r²SCAN gives luzonite-type In0.25Ga0.75P in P-43m a r2SCAN electronic dielectric constant of 9.53.
r²SCAN gives a Fe2Si2Th(1 0 4) slab in I4/mmm a surface energy of 1.62 J m-2.
r²SCAN gives Cu3AsSe2S2 in C2 a crystal density of 5.14 g/cm^3, a decomposition energy (negative if stable) of 24 meV atom⁻¹ and a crystal binding energy relative to isolated atoms of 3.42 eV/atom.
the study of doping limits (r2SCAN+rVV10, against HSE06's band edges) gives InSiSe3 in P-31m an n-type dopability limit below the conduction-band minimum (CBM) of -0.45 eV.
r²SCAN predicts that GeLi3Mg5Sb3 in R3m has a B0 of 43 GPa.
When Ga (Cmce) is measured, the mean surface energy is 0.77 J/m² (293 K). r2SCAN+rVV10 gives the (131) surface of Ga in Cmce a surface energy of 1.00 J m-2.
HSE06 predicts that Ga5O12Sc3 in Ia-3d has a computed minimum direct energy gap of 5.45 eV, a crystal density of 5.26 g/cm^3 and a decomposition energy (negative if stable) of 58 meV atom⁻¹.
a learned potential, harmonic, on a structure that the potential relaxed and DFT didn't predicts that MnN32Si15 in R-3 (element: Mn) has a lowest zone-center optical phonon frequency (MLIP, imaginary shown as negative) of 314 cm^-1, a highest zone-centre mode wavenumber from an ML force field neglecting LO/TO splitting of 1041 cm^-1, a MLIP-predicted frequency of the softest cell-doubling mode (negative for an unstable mode) of 216 cm^-1, a frequency of the most unstable phonon mode with a machine-learned interatomic potential (negative, or 0 if all modes are stable) of 0 cm^-1, a maximum phonon frequency (machine-learning potential) of 1043 cm^-1 and a ⟨ωph⟩ (ML potential) of 671 cm^-1.
r²SCAN gives IrSiY in Pnma a net transport spin polarization along the majority-spin direction of 0.00 %, a ħω_p (minimum over directions) of 2.12 eV, a largest principal value of the plasma frequency tensor of 3.04 eV, a resistivity scaling figure of merit ρ0 × λ of 28.3 10⁻¹⁶ Ω m², a resistivity–mean free path product along the most favorable axis of 21.2 10⁻¹⁶ Ω m² and a resistivity–mean free path product along the least favorable axis of 38.5 10⁻¹⁶ Ω m².
r2SCAN+rVV10 predicts that the (100) surface of InAlSe2 in I4/mcm has a surface energy of 0.29 J m-2.
r²SCAN gives Al3FeLu2 in R-3m a mean atomic volume of 18.3 Å^3/atom.
r2SCAN+U+rVV10 gives a Mg3NiO4(1 0 0) slab in Pm-3m (remark: from the mean of two faces 0.4 eV apart) a semilocal EA of 1.36 eV and a semi-local DFT ionization potential (IP) of 5.27 eV.
r²SCAN gives LaNiSi2 in Cmcm a crystal density of 5.85 g/cm^3, a decomposition energy (negative if stable) of -25 meV atom⁻¹, a crystal binding energy relative to isolated atoms of 5.31 eV/atom and an electronic DOS g(EF) of 0.41 per eV per atom.
the study of adsorption in HSE06 (starting from r2SCAN's structures) gives a BiLa2Ni2(0 1 0) slab in Cmmm an E_ads of OH (HSE06) of -1.18 eV, a HSE06 ΔE_ads(Cl) of -2.02 eV and an atomic chlorine adsorption energy minus OH adsorption energy with the HSE06 hybrid functional of -0.844 eV.
r²SCAN predicts that LaSSb in Pnma has a magnetization M of 0.00 μB per atom.
HSE06 predicts that Ge3PbTe4 in Pm-3m has a computed energy gap of 0.08 eV.
r²SCAN predicts that CoSiSr in P4/nmm has an E_form of -0.42 eV/atom.
r²SCAN gives HNb3Sn in Ama2 a mean atomic volume of 15.4 Å^3/atom.
r2SCAN+U gives NbO6SbTi in P-1 a magnetization M of 0.00 μB per atom.
When MgO6Sb2 (byströmite, P42/mnm) is measured, the density is 5.99 g/cm³ (calculated from X-ray cell). r²SCAN predicts that MgO6Sb2 in Pbcn has a crystal density of 5.94 g/cm^3, a decomposition energy (negative if stable) of 105 meV atom⁻¹ and a crystal binding energy relative to isolated atoms of 4.50 eV/atom.
r²SCAN predicts that Co2O7Ra3 in P2/c has a mean atomic volume of 15.1 Å^3/atom.
r2SCAN+rVV10 predicts that HfSe3Tl2 in P21/m has a computed minimum direct energy gap of 0.78 eV.
r²SCAN gives an ordered Cs0.25Na0.75Li3SiO4(0 0 1) slab in I4/m an ionisation energy of 4.83 eV.
r²SCAN predicts that Na2S2Zn in Ibam has a shear modulus G of 16 GPa and a modulus of elasticity in tension of 41 GPa.